{"compound": "As–Te–Se glass (46 at.% As, 49 at.% Te and 5 at.% Se)", "method": "r²SCAN with HSE06's shift", "remark": "a learned potential made the glass; this method failed a lab check: Tauc gap, between like materials", "theoretical Tauc-plot optical bandgap [eV]": 0.620}
{"compound": "amorphous Si53Al19Mg18Zr10 oxynitride with 18% N", "method": "r2SCAN", "remark": "a learned potential made the glass", "static k value": 7.29}
{"compound": "Si-Al-Zr-O-N glass (cation ratio Si:Al:Zr = 58:30:12, N/(N+O) = 0.35)", "method": "r2SCAN", "remark": "a learned potential made the glass", "static k value": 9.28}
{"compound": "amorphous Al55Mg45 oxide", "method": "r2SCAN", "remark": "a learned potential made the glass", "per-atom formation energy [eV/atom]": -2.999}
{"compound": "boron aluminum oxide glass (B0.61Al0.39O1.5)", "method": "r²SCAN+rVV10", "remark": "a learned potential made the glass", "mass per unit volume [g/cm3]": 2.362, "modulus of elasticity [GPa]": 60.8, "mean cation coordination number": 3.67, "mean bond length [Å]": 1.588, "energy of formation ΔEf [eV/atom]": -2.77}
{"compound": "amorphous Ge27As15S30Te28", "method": "r²SCAN+rVV10", "remark": "a learned potential made the glass", "mass per unit volume [g/cm3]": 4.292, "modulus of elasticity [GPa]": 21.3, "average atomic coordination": 2.69, "mean bond length [Å]": 2.451, "energy of formation ΔEf [eV/atom]": -0.0691}
{"compound": "glassy Fe–Ni–Co–Zr (30 at.% Fe, 30 at.% Ni, 28 at.% Co and 12 at.% Zr)", "method": "r2SCAN", "remark": "a learned potential made the glass", "mass per unit volume [g/cm3]": 8.191, "average atomic coordination": 12.5, "mean bond length [Å]": 2.609, "energy of formation ΔEf [eV/atom]": -0.0414}
{"compound": "ZnGeWHfOx glass (Zn:Ge:W:Hf = 50:29:16:5)", "method": "r2SCAN", "remark": "a learned potential made the glass", "static k value": 12.2}
{"compound": "SiLaCaOx glass (Si:La:Ca = 52:38:10)", "method": "r2SCAN", "remark": "a learned potential made the glass", "static k value": 12.8}
{"compound": "TaBiOx glass (Ta:Bi = 74:26)", "method": "r²SCAN+rVV10", "remark": "a learned potential made the glass", "mass per unit volume [g/cm3]": 8.017, "modulus of elasticity [GPa]": 84.6, "mean cation coordination number": 5.72, "mean bond length [Å]": 2.059, "energy of formation ΔEf [eV/atom]": -2.71}
{"compound": "amorphous Ti42Zr32Ca26", "method": "r2SCAN", "remark": "a learned potential made the glass", "mass per unit volume [g/cm3]": 3.917, "average atomic coordination": 12.0, "mean bond length [Å]": 3.247, "energy of formation ΔEf [eV/atom]": 0.249}
{"compound": "Ge–Sb–Se glass (11.5 at.% Ge, 24 at.% Sb and 64.5 at.% Se)", "method": "a learned potential", "density (d) [g/cm3]": 4.729, "atomic density [atoms/nm³]": 32.17}